Within hybrid DFT (HSE06), Ta4Nb3 (R-3m) is found to have a density of states within about 0.4 eV of the Fermi level of 1.130 states/eV per atom. Within r2SCAN+rVV10, a neutral Sr interstitial in SrScSb (P4/nmm) (24-atom cell, from the pure elements) (remark: doubtful: it includes the strain energy of another functional's geometry) is found to have a formation energy of 3.16 eV. A neutral Ge vacancy (next to 4 Ta, 4 V and 1 Zr) in tetragonal V2TaZrGe2 (P4mm) (cell size N_atoms = 24) was studied in mBEEF, where its density of states within about 0.4 eV of the Fermi level equals 0.592 states/eV per atom. Within DFT (PBEsol), a slab model of the (100) surface of SnPd2Pt2 (thickness ≈ 9 Å, indexed as {100} in the underlying tetragonal cell, Ni substituted for the outermost Pd) is found to have a mean distance to the nearest neighbour of 2.613 Å, a height between the outermost atoms of 7.821 Å and a distance from a replaced site to the nearest atom of the rest of the film of 2.464 Å. The (100) surface plane of tetragonal Co2CaP2 (P4/nmm) (d_slab = 7.7 Å) was studied in HISS (remark: doubtful: it includes the strain energy of another functional's geometry), where its surface energy equals 1.31 J/m². Within DFT (PBEsol), neutral interstitial Y in tetragonal AgY4 (I4/m) (cell size N_atoms = 25) is found to have a density of states within about 0.4 eV of the Fermi level of 1.297 states/eV per atom. Within DFT (LDA), a neutral Co vacancy in tetragonal CoCr2 (I4/mmm) (cell size N_atoms = 27) is found to have a density of states within about 0.4 eV of the Fermi level of 1.071 states/eV per atom. A Ga atom occupying an Al lattice site in tetragonal AlNi4PdP (P4/mmm) (1-in-4 replacement) was studied in MACE-MPA-0 (machine-learned potential), where its substitution energy equals 0.55 eV. A neutral Al vacancy (site 1 of 3) in rhombohedral Al9CaSr2 (R-3m) (cell size N_atoms = 48) was studied in MS-B86bl, where its density of states within about 0.4 eV of the Fermi level equals 0.381 states/eV per atom. Within DFT (r2SCAN), neutral P on the Al site (site 1 of 2) in orthorhombic AlGaP2 (Pmm2) (cell size N_atoms = 48) is found to have a mean outward shift of the defect site's first shell of neighbours of 0.045 Å and a largest shift of a host atom of 0.051 Å. Within vdW-DF2, a Br atom occupying a Po lattice site in monoclinic MgSr2PoO6 (C2/m) (1-in-4 replacement) is found to have a net spin moment of the cell of 0.927 μB and a largest spin moment on one atom of 0.107 μB. The (010) surface plane of orthorhombic SnSi3C (Imm2) (d_slab = 3.8 Å) was studied in DFT (PBEsol), where its surface energy equals 1.03 J/m². The (110) surface plane of tetragonal Pd4Pt5Ru (P4/mmm) (d_slab = 7.7 Å) was studied in hybrid DFT (HSE06) (remark: doubtful: it includes the strain energy of another functional's geometry), where its surface energy equals 1.92 J/m². The (010) surface plane of monoclinic In3BiSe6 (P21/m) (d_slab = 8.3 Å) was studied in DFT (r2SCAN), where its surface energy equals 0.26 J/m². The (11-20) surface plane of hexagonal Sn3TiSr (P63/mmc) (d_slab = 6.9 Å) was studied in vdW-DF-cx, where its work function equals 3.97 eV. An As atom occupying a Se lattice site (site 4 of 4) in monoclinic W3TaS4Se4 (Cm) (1-in-8 replacement) was studied in rVV10, where its substitution energy equals 1.59 eV. A neutral Y-on-Pt antisite in MgYPt2 (Fm-3m) (32-atom cell, from the pure elements) was studied in PET-MAD-S 1.6 (machine-learned potential), where its formation energy equals 2.12 eV. The (10-10) surface plane of trigonal AlZnPd4Zr2 (P-3m1) (d_slab = 3.7 Å) was studied in vdW-DF3-opt2, where its density of states within about 0.2 eV of the Fermi level equals 0.803 states/eV per atom. The (100) surface plane of tetragonal CuAgMg4 (I422) (d_slab = 6.5 Å) was studied in DFT (r2SCAN), where its mean distance to the nearest neighbour equals 2.680 Å, its distance between the film's outermost nuclei equals 5.020 Å and its shortest distance between two atoms equals 2.660 Å. Y substituting for Hf (site 2 of 3) in Hf3TaAl2C2 (P3m1) (1 in 12) was studied in hybrid DFT (HSE06), where its substitution energy equals 1.41 eV. Within DFT (PBEsol), a Sb atom occupying a Pd lattice site (site 2 of 2) in TiAl3-type InPd3 (I4/mmm) (dopant: Sb, 6.67%) is found to have a density of states within about 0.4 eV of the Fermi level of 0.418 states/eV per atom. Within BEEF-vdW, the (10-10) surface plane of hexagonal Pd2ZrSb (P63/mmc) (d_slab = 7.7 Å) is found to have a work function of 4.15 eV. A Cl atom occupying a Te lattice site (next to 1 Pt and 2 V) in a sheet of V2PtTe6 (1-in-18 replacement) was studied in DFT (r2SCAN), where its substitution energy equals -1.29 eV. The (100) surface of In3Ga2As3Sb2 (Imm2) (8.6 Å film) was studied in hybrid DFT (HSE06), where its electron affinity equals 3.70 eV.